trigonal La2O3(0001)/ThOSe(001)
functional: r2SCAN+rVV10 with HSE06 band edges
valence band offset of La2O3 with respect to ThOSe: -0.173 eV
conduction band offset of La2O3 with respect to ThOSe: 3.79 eV

Sb2S3(100)/NaCl(100)
functional: r2SCAN+rVV10 with HSE06 band edges
valence band offset of Sb2S3 with respect to NaCl: 1.88 eV
conduction band offset of Sb2S3 with respect to NaCl: -3.02 eV

Pcca BiGaO3(001) on Cmcm Ta3N5(110)
functional: r2SCAN+rVV10 with HSE06 band edges
valence band offset of BiGaO3 with respect to Ta3N5: -0.720 eV
conduction band offset of BiGaO3 with respect to Ta3N5: -0.0145 eV

B6O(0001)/MgSe(100), coincidence cell 2
functional: r2SCAN+rVV10 with HSE06 band edges
valence band offset of B6O with respect to MgSe: 0.140 eV
conduction band offset of B6O with respect to MgSe: 0.407 eV

TlSe(100)/Ba2ZnN2(110)
functional: r2SCAN+rVV10 with HSE06 band edges
valence band offset of TlSe with respect to Ba2ZnN2: -0.0944 eV
conduction band offset of TlSe with respect to Ba2ZnN2: -0.756 eV

PbTe(100)/Cs2PbCl6(100)
functional: r2SCAN+rVV10 with HSE06 band edges
valence band offset of PbTe with respect to Cs2PbCl6: 2.28 eV
conduction band offset of PbTe with respect to Cs2PbCl6: 0.244 eV

HoN(100)/GaAs(110)
functional: r2SCAN+rVV10 with HSE06 band edges
remark: 4f levels left out
valence band offset of HoN with respect to GaAs: 0.0928 eV
conduction band offset of HoN with respect to GaAs: -0.384 eV

InAs(111)A/MoSe2(0001)
functional: r2SCAN+rVV10 with HSE06 band edges
valence band offset of InAs with respect to MoSe2: 0.770 eV
conduction band offset of InAs with respect to MoSe2: -0.341 eV

Pnma PrScO3(001) on Pm-3m BaSnO3(110)
functional: r2SCAN+rVV10 with HSE06 band edges
remark: 4f levels left out
valence band offset of PrScO3 with respect to BaSnO3: 0.481 eV
conduction band offset of PrScO3 with respect to BaSnO3: 3.96 eV

R-3m KHoS2(10-14) on Cmc21 Si2N2O(110)
functional: r2SCAN+rVV10 with HSE06 band edges
remark: 4f levels left out
valence band offset of KHoS2 with respect to Si2N2O: 1.00 eV
conduction band offset of KHoS2 with respect to Si2N2O: -2.47 eV

AlGa3N4(010) [wurtzite (11-20)]/Ta2O5(110)
functional: r2SCAN+rVV10 with HSE06 band edges
valence band offset of AlGa3N4 with respect to Ta2O5: 1.54 eV
conduction band offset of AlGa3N4 with respect to Ta2O5: 0.586 eV

ScPdSb(110)/hexagonal MoTe2(0001)
functional: r2SCAN+rVV10 with HSE06 band edges
valence band offset of ScPdSb with respect to MoTe2: 1.06 eV
conduction band offset of ScPdSb with respect to MoTe2: 0.256 eV

Y3TaO7(100)/cubic SrZrO3(110)
functional: r2SCAN+rVV10 with HSE06 band edges
valence band offset of Y3TaO7 with respect to SrZrO3: 0.209 eV
conduction band offset of Y3TaO7 with respect to SrZrO3: 0.426 eV

Cu3TaSe4(110)/CaF2(110)
functional: r2SCAN+rVV10 with HSE06 band edges
valence band offset of Cu3TaSe4 with respect to CaF2: 4.69 eV
conduction band offset of Cu3TaSe4 with respect to CaF2: -2.41 eV

SrHCl(001)/BaSnO3(100)
functional: r2SCAN+rVV10 with HSE06 band edges
valence band offset of SrHCl with respect to BaSnO3: -0.182 eV
conduction band offset of SrHCl with respect to BaSnO3: 2.27 eV

SiO2(100) (P41212)/CuInS2(101)
functional: r2SCAN+rVV10 with HSE06 band edges
valence band offset of SiO2 with respect to CuInS2: -3.62 eV
conduction band offset of SiO2 with respect to CuInS2: 2.75 eV

KCl(110)/CaSb2O6(11-20)
functional: r2SCAN+rVV10 with HSE06 band edges
valence band offset of KCl with respect to CaSb2O6: 0.195 eV
conduction band offset of KCl with respect to CaSb2O6: 1.99 eV

CuPN2(110)/ZrSe2(0001)
functional: r2SCAN+rVV10 with HSE06 band edges
valence band offset of CuPN2 with respect to ZrSe2: -0.442 eV
conduction band offset of CuPN2 with respect to ZrSe2: 2.00 eV

CaO(100)/Cr2O3(10-11)
functional: r2SCAN+rVV10 with HSE06 band edges
valence band offset of CaO with respect to Cr2O3: -1.13 eV
conduction band offset of CaO with respect to Cr2O3: -0.361 eV

MoSe2(0001)/ZrSiO4(100)
functional: r2SCAN+rVV10 with HSE06 band edges
valence band offset of MoSe2 with respect to ZrSiO4: 3.29 eV
conduction band offset of MoSe2 with respect to ZrSiO4: -1.80 eV

AgGaSe2(101)/CuInSe2(101)
functional: r2SCAN+rVV10 with HSE06 band edges
valence band offset of AgGaSe2 with respect to CuInSe2: -0.325 eV
conduction band offset of AgGaSe2 with respect to CuInSe2: 0.322 eV

InGaN2(100) [wurtzite (11-20)]/TlAsS2(001)
functional: r2SCAN+rVV10 with HSE06 band edges
valence band offset of InGaN2 with respect to TlAsS2: -0.571 eV
conduction band offset of InGaN2 with respect to TlAsS2: -1.13 eV

R-3c TeO3(01-12) on P3221 SiO2(10-10)
functional: r2SCAN+rVV10 with HSE06 band edges
valence band offset of TeO3 with respect to SiO2: 0.122 eV
conduction band offset of TeO3 with respect to SiO2: -4.60 eV

Rb2S3(100)/CuAlTe2(110)
functional: r2SCAN+rVV10 with HSE06 band edges
valence band offset of Rb2S3 with respect to CuAlTe2: -1.19 eV
conduction band offset of Rb2S3 with respect to CuAlTe2: -0.903 eV

KNdS2(10-14)/CuInSe2(110)
functional: r2SCAN+rVV10 with HSE06 band edges
remark: 4f levels left out
valence band offset of KNdS2 with respect to CuInSe2: -1.39 eV
conduction band offset of KNdS2 with respect to CuInSe2: 0.944 eV

La4Ti3O12(10-14)/TiO2(112) (I41/amd)
functional: r2SCAN+rVV10 with HSE06 band edges
valence band offset of La4Ti3O12 with respect to TiO2: 0.0599 eV
conduction band offset of La4Ti3O12 with respect to TiO2: 0.963 eV

Sr3P2O8(01-12)/rhombohedral LaAlO3(10-14), coincidence cell 3
functional: r2SCAN+rVV10 with HSE06 band edges
valence band offset of Sr3P2O8 with respect to LaAlO3: -0.326 eV
conduction band offset of Sr3P2O8 with respect to LaAlO3: 1.97 eV

TlF(100)/NdN(100)
functional: r2SCAN+rVV10 with HSE06 band edges
remark: 4f levels left out
valence band offset of TlF with respect to NdN: -2.34 eV
conduction band offset of TlF with respect to NdN: 0.661 eV

HfSiO4(101)/GaAs(110)
functional: r2SCAN+rVV10 with HSE06 band edges
valence band offset of HfSiO4 with respect to GaAs: -2.61 eV
conduction band offset of HfSiO4 with respect to GaAs: 3.37 eV

LiI(111)/B(10-11)
functional: r2SCAN+rVV10 with HSE06 band edges
valence band offset of LiI with respect to B: -1.99 eV
conduction band offset of LiI with respect to B: 0.920 eV

CaO(100)/BaF2(110)
functional: r2SCAN+rVV10 with HSE06 band edges
valence band offset of CaO with respect to BaF2: 3.72 eV
conduction band offset of CaO with respect to BaF2: 0.199 eV

hexagonal BN(0001)/LaSeF(0001)
functional: r2SCAN+rVV10 with HSE06 band edges
valence band offset of BN with respect to LaSeF: -1.88 eV
conduction band offset of BN with respect to LaSeF: 1.19 eV